formula; space group; system; functional; remark; highest Γ-point phonon frequency [cm-1]
orthorhombic Si₂CGe; #42; -; HSE; without LO-TO splitting; 717
triclinic ZnTlAlSe₃Te; #1; (001) biaxial strain, ε = -1.5%; r²SCAN; without LO-TO splitting; 357
rhombohedral BaRh₂As; #166; at the lattice parameters of BaRh₂Sb; HSE; without LO-TO splitting; 174
tetragonal Rb₂MgH₄; #139; at the lattice parameters of Cs₂MgH₄; r²SCAN; without LO-TO splitting; 962
tetragonal BaAgSn₃; #107; -; AM05; without LO-TO splitting; 168
orthorhombic Cu₃TaS₂Te₂; #35; -; GGA-PBEsol; without LO-TO splitting; 403
monoclinic Nb₈Ni₃Ru; #12; -; GGA-PBEsol; without LO-TO splitting; 261
monoclinic Ca₆S₅Se; #12; -; r²SCAN; without LO-TO splitting; 276
monoclinic Ta₄NbW; #12; (010) in-plane biaxial strain of +1.6%, no out-of-plane cell relaxation; r²SCAN; without LO-TO splitting; 198
Ag2Cu3Al2; C2/m; -2% uniaxial strain along [001]; GGA-PBEsol; without LO-TO splitting; 282
rhombohedral Rb₄MgP₂; #166; -; GGA-PBEsol; without LO-TO splitting; 462
tetragonal Si₃Ni₂; #139; -; PET-OMat-S (machine-learned potential); without LO-TO splitting; 468
L21 TiCo₂Al; -; uniaxial [110] strain of +2%, laterally clamped; SevenNet-l3i5 (machine-learned potential); without LO-TO splitting; 257
orthorhombic ScGe; #63; -; HSEsol; without LO-TO splitting; 278
orthorhombic ordered Cd₀.₂₅Mg₀.₇₅Te; #25; -; r²SCAN; without LO-TO splitting; 275
tetragonal CsKSe; #129; -; GGA-PBEsol; without LO-TO splitting; 147
orthorhombic CaSiPAs; #24; -; GGA-PBEsol; without LO-TO splitting; 493
Ta2P3; P-6m2; on the lattice of Mo2P3; HSE12s; without LO-TO splitting; 691
L10 FePt; #123; at 12 GPa; HSE; without LO-TO splitting; 270
Zr2TiAu; P4/mmm; -; HSE; without LO-TO splitting; 243
Ta2Nb2AsN3; Pmm2; -; PET-OMat-S (machine-learned potential); without LO-TO splitting; 539
trigonal MgHg₂S₃; #156; -; HSE; without LO-TO splitting; 365
orthorhombic Ba₂Hg₃Ga; #25; at the lattice parameters of Ba₂Ag₃Ga; r²SCAN; without LO-TO splitting; 172
hexagonal NaCuF₂; #194; -; GGA-PBEsol; without LO-TO splitting; 337
tetragonal Ta₃Pd₂; #139; -; r²SCAN; without LO-TO splitting; 186
orthorhombic Ti₂N; #58; at the lattice parameters of Hf₂N; r²SCAN; without LO-TO splitting; 418
hexagonal InBiO₂; #194; (112̄0) biaxial strain, ε = -2.4%; HSE; without LO-TO splitting; 580
hexagonal V₄In₃; #191; at the lattice parameters of Ti₄In₃; MACE-MPA-0 (machine-learned potential); without LO-TO splitting; 246
orthorhombic Ga₂TaAsO₈; #65; -; SevenNet-l3i5 (machine-learned potential); without LO-TO splitting; 814
Au7Co; Fm-3m; -; MACE-MPA-0 (machine-learned potential); "not the ground state; without LO-TO splitting"; 150
orthorhombic ordered Sn₀.₅Ge₀.₅O₂; #65; -; r²SCAN; without LO-TO splitting; 808
tetragonal TaRhCoZn; #119; at 20 GPa; r²SCAN; without LO-TO splitting; 267